DFT results

Formula, Space group, System, Method, Remark, Activation barrier E_a for dissociating gaseous H2O on the surface with the exchange-correlation functional employed [eV]
HfSiO4, I41/amd, (100) surface, DFT (r2SCAN), "on (100), with the saddle 0.77 eV below the gas", 0.00